Computed values

HSE06 run on InNbO3 (space group Fd-3m) finished: net magnetic moment μ = 0.00 μB/atom
r²SCAN+rVV10 run on Ga2Al4O8(O2) (space group Pnnm) finished: net magnetic moment μ = 0.00 μB/atom
r²SCAN+rVV10 run on Ca3Pd2Bi3 (space group Cmcm) finished: net magnetic moment μ = 0.00 μB/atom
r²SCAN+U run on LiVSiO4 (space group Pnma, orthorhombic) (remark: the magnetic order is undecided) finished: net magnetic moment μ = 0.29 μB/atom
r²SCAN+U+rVV10 run on CaCu2O4 (space group I41/amd, tetragonal) finished: net magnetic moment μ = 0.00 μB/atom
r²SCAN run on Ba3IrN3 (space group P63/m, hexagonal) finished: net magnetic moment μ = 0.00 μB/atom
r²SCAN+U run on Sr7Cu8RhO16 (space group I4/mmm, tetragonal) (remark: the magnetic order is undecided) finished: net magnetic moment μ = 0.09 μB/atom
r²SCAN run on Bi3Ru3O11 (space group Pn-3) (remark: the magnetic order is undecided) finished: net magnetic moment μ = 0.04 μB/atom
r²SCAN run on Pd15InBi4 (space group P4/mmm, tetragonal) finished: net magnetic moment μ = 0.00 μB/atom
r²SCAN+rVV10 run on Ag2HgSnTeSe3 (space group P1, triclinic) finished: net magnetic moment μ = 0.00 μB/atom
r²SCAN run on Y3Co13B2 (space group P6/mmm, hexagonal) finished: net magnetic moment μ = 0.97 μB/atom
r²SCAN+rVV10 run on Mg6Se5S (space group C2/m, monoclinic) finished: net magnetic moment μ = 0.00 μB/atom